DFT results

Compound; Method; Remark; Energy at the step's foot relative to the terrace [eV]
isolated Ir adatom at an Al-alloyed A-type step edge on Ir(111) (Al in alternate edge sites); r2SCAN+rVV10; "the adatom is metastable, as it's lower once it enters or rearranges the surface; the added element's arrangement is assumed"; -1.799
single Cu adatom at an Bi-substituted B-type step of Cu(111), with every second edge atom replaced by Bi; PBEsol; "the adatom is metastable, as it's lower once it enters or rearranges the surface; the adatom is partly embedded, or the surface buckles under it; the added element's arrangement is assumed"; -0.494
isolated Cu adatom at the B-type step (triangular microfacet) on Ru(0001); PBEsol; -; -0.572
single Rh adatom at an W-substituted B-type step of Rh(111), with every second edge atom replaced by W; PBEsol; the added element's arrangement is assumed; -1.376
isolated W adatom at the B-type step (triangular microfacet) on Pt(111); r2SCAN+rVV10; "the adatom is metastable, as it's lower once it enters or rearranges the surface; the slab's magnetism may be an artefact"; -1.351
isolated Mo adatom at an Cu-alloyed close-packed step edge on Mo(110) (Cu in alternate edge sites); RPBE; "the adatom is metastable, as it's lower once it enters or rearranges the surface; the added element's arrangement is assumed"; -0.552